- CrVO(PO₄) in Imma: r2SCAN+rVV10 magnetization M 0.00 μ_B/atom
- CoCrCl₄ in Fdd2: r2SCAN+U magnetization M 0.17 μ_B/atom
- CdCO₃ in P-62c: r2SCAN magnetization M 0.00 μ_B/atom
- Ti₂Sb in Cmce: PBE magnetization M 0.00 μ_B/atom
- Li₂MgPb in F-43m: r2SCAN magnetization M 0.00 μ_B/atom
- NaSiBO₄ in Pc: PBE magnetization M 0.00 μ_B/atom
- CsNaPtP2 in Cmcm: r2SCAN+rVV10 magnetization M 0.00 μ_B/atom
- ClO₂F in Cc: r2SCAN+rVV10 magnetization M 0.00 μ_B/atom
- Hf₇O₄N₆Cl₂ in P-3m1: PBE magnetization M 0.00 μ_B/atom
- TlOF in C2/c: r2SCAN magnetization M 0.00 μ_B/atom
- CaCr₂O₄ spinel: r2SCAN magnetization M 0.00 μ_B/atom
- Cs₂ZnSiTe₄ in I-42m: r2SCAN magnetization M 0.00 μ_B/atom
- Sm₄Fe₃GeO₁₂ in P1: HSE06 (remark: 4f moments left out) magnetization M 0.00 μ_B/atom
- hexagonal MoSi₂: r2SCAN magnetization M 0.00 μ_B/atom
- LiB₄CN₃ in Cmcm: r2SCAN magnetization M 0.00 μ_B/atom
- Ca₄HgO₅ in C2: r2SCAN magnetization M 0.00 μ_B/atom
- SiICl in P-1: rev-vdW-DF2 magnetization M 0.00 μ_B/atom
- TlAu₃I₄ in P-1: r2SCAN magnetization M 0.00 μ_B/atom
- RbHgNiF6 in F-43m: r2SCAN+U magnetization M 0.11 μ_B/atom
- NaNb2Se3S in P3m1: r2SCAN+rVV10 magnetization M 0.00 μ_B/atom
- Sr2CoTcO5 in Pnma: r2SCAN+U magnetization M 0.00 μ_B/atom
- Y₃Ni₁₃B₂ in P6/mmm: r2SCAN (remark: the magnetic order is undecided) magnetization M 0.00 μ_B/atom [measured: Y3Ni13B2 (phase not stated): saturation moment per atom 0.0139 μB (5 K, in 5 T, weak ferromagnetism)]
- monoclinic Nb₆C₅: PBE magnetization M 0.00 μ_B/atom
- KRuO3 in R-3: r2SCAN magnetization M 0.60 μ_B/atom